Task: estimate the DFT-HSE06 result for LiC2O2 (C2/m, no. 12) (+2% (010) biaxial strain).
Answer: longest distance from O to its first shell of neighbours 1.250 Å and strain normal to the (010) plane -1.052 %

Task: estimate the PET-MAD-S 1.6+D3(BJ) (machine-learned potential) result for Ba2Ag5BiSe3S3 (Cm, no. 8).
Answer: formation energy -0.9 eV per atom

Task: estimate the HISS result for Au2Br3Cl (Pm) (at 4 GPa) (remark: doubtful: the run may have ended in a false, metastable or unconverged electronic or spin state).
Answer: calculated band gap 0.0 eV

Task: estimate the GW (G0W0 from HSE06) result for Tl2CdGeS4 (I-42m, no. 121).
Answer: calculated smallest direct gap 2.049 eV

Task: estimate the MACE-MPA-0 (machine-learned potential) result for NbAu5 (Cmmm) (remark: doubtful: it relaxed to a cell whose proportions differ from the given one's by over 8%).
Answer: volume 18 Å³ per atom

Q: What does DFT-r2SCAN give for the barium strontium calcium oxide BaSr3CaO5 (Cm, no. 8)?
A: The volume is 17 Å³ per atom.

Q: What does DFT-r2SCAN give for Nb3ZnPt4 (I4/mmm)?
A: The formation energy is -0.6 eV per atom.

Task: estimate the DFT-r2SCAN result for In2AsP (P4/mmm).
Answer: volume 22 Å³ per atom

Q: What does r2SCAN+rVV10 give for the indium nitride InN (P-6m2, no. 187)?
A: The density of states within about 0.2 eV of the Fermi level is 0.097 states/eV per atom.

Q: What does DFT-r2SCAN give for In3GaP3Sb (Pmm2)?
A: The lowest optical phonon at the zone centre (negative if imaginary) is 44.37 cm⁻¹.

Task: estimate the HISS result for Ba2Ca6ZnAg3 (I4mm).
Answer: volume 35 Å³ per atom

Task: estimate the DFT-HSE06 result for wurtzite MgTe.
Answer: calculated band gap 3.3 eV
In experiments on it, the band gap is 3.49 eV (β, wurtzite, direct).

Q: What does DFT-HSE06 give for LuScGe2O7 (C2, no. 5)?
A: The density is 5.556 g/cm³, the mean distance to the nearest neighbour is 1.818 Å, the lattice constant a is 6.722 Å, the lattice constant b is 8.839 Å, the lattice constant c is 4.909 Å and the β of the conventional cell is 102.1 °.

Task: estimate the PET-OMAD-S (machine-learned potential) result for GeTe3 (P4/mmm, no. 123).
Answer: lowest optical phonon at the zone centre (negative if imaginary) -72.60 cm⁻¹

Task: estimate the DFT-HSE06 result for Ag2CdZrSe2Te2 (Fmm2) (remark: doubtful).
Answer: electron effective mass 0.51 electron masses

Task: estimate the DFT-PBEsol result for the sodium barium tin chloride Na2BaSnCl6 (R3, no. 146).
Answer: static dielectric constant 10